Computed values

Ba2AuCu in R3m, +2.4% uniaxial strain along [1-100], other dimensions held by r²SCAN -> mean distance to the nearest neighbour 3.026 Å, shortest distance from Au to its first shell of neighbours 2.689 Å, longest distance from Au to its first shell of neighbours 2.716 Å
AgCaO4Sb in I-4, on the lattice of CaAgAsO4 by GGA-PBEsol -> mean distance to the nearest neighbour 1.983 Å, mean distance from the Sb site to its 4 nearest neighbours 1.882 Å
intermetallic Zr2NiPb in P2_1/m, on the lattice of Zr2NiGe by r²SCAN -> mean distance to the nearest neighbour 2.587 Å, mean distance from the Pb site to its 2 nearest neighbours 2.572 Å
Mg4Sb2O in I4/mmm, on the lattice of Mg4Bi2O by HSE -> mean distance to the nearest neighbour 2.427 Å, mean distance from the Sb site to its 9 nearest neighbours 3.067 Å
AsCuO4Pb in P-1, +1.5% biaxial strain in the (001) plane, other dimensions held by r²SCAN -> mean distance to the nearest neighbour 1.811 Å, shortest distance from As to its first shell of neighbours 1.687 Å, longest distance from As to its first shell of neighbours 1.711 Å
intermetallic Pd3In in Pm-3m, +1.5% biaxial strain in the (111) plane, other dimensions held by r²SCAN -> mean distance to the nearest neighbour 2.842 Å, shortest distance from In to its first shell of neighbours 2.842 Å, longest distance from In to its first shell of neighbours 2.870 Å
CaGeHZn in P4/nmm, on the lattice of CaNiGeH by r²SCAN -> mean distance to the nearest neighbour 2.391 Å, mean distance from the Zn site to its 4 nearest neighbours 2.523 Å
AsGa4N2P in R3m, on the lattice of Al4N2PAs by r²SCAN -> mean distance to the nearest neighbour 2.056 Å, mean distance from the Ga site to its first shell of neighbours 2.047 Å
MoS3TaTe in P3m1, +2% biaxial strain in the (0001) plane, other dimensions held by r2SCAN+D3(BJ) -> mean distance to the nearest neighbour 2.507 Å, shortest distance from S to its first shell of neighbours 2.441 Å, longest distance from S to its first shell of neighbours 2.459 Å
intermetallic Pd3Cu5 in Cmmm, +2.4% uniaxial strain along [001], other dimensions held by r²SCAN -> mean distance to the nearest neighbour 2.572 Å, shortest distance from Pd to its first shell of neighbours 2.552 Å, longest distance from Pd to its first shell of neighbours 2.799 Å
intermetallic LaPtBi in F-43m, on the lattice of ScPtBi by r²SCAN -> mean distance to the nearest neighbour 2.812 Å, mean distance from the La site to its 4 nearest neighbours 2.812 Å
intermetallic CrMn2Ga in Fm-3m, +2.4% biaxial strain in the (001) plane, other dimensions held by r²SCAN (remark: doubtful: the run may have ended in a false, metastable or unconverged electronic or spin state) -> mean distance to the nearest neighbour 2.702 Å, shortest distance from Ga to its first shell of neighbours 2.702 Å, longest distance from Ga to its first shell of neighbours 2.702 Å